Q: What does DFT-PBEsol give for tetragonal HgMgGe2P4 in I-4 (under uniaxial strain of +2.4% in the [001] direction, other dimensions fixed)?
A: The electron effective mass is 0.08 m_0.

Task: estimate the GLLB-SC result for RbAlP in C2/m (+1.6% uniaxial strain along [010], other dimensions held).
Answer: electron effective mass 0.53 m_0